Computed values

When CuCl adsorbed on the Al-terminated (001) face of θ-CuAl₂ after hydrogen preadsorption to 19.2 atoms per nm² (surface cell area 1.46 nm²) is calculated with rev-vdW-DF2, the minimum bond length from adsorbed-species copper to surface aluminum is 2.47 Å, the minimum Cu-Cu bond length between adsorbate and surface is 2.58 Å, the minimum bond length from adsorbed-species chlorine to surface aluminum is 2.20 Å and the d(Cu–Cl) in the adsorbate is 2.56 Å.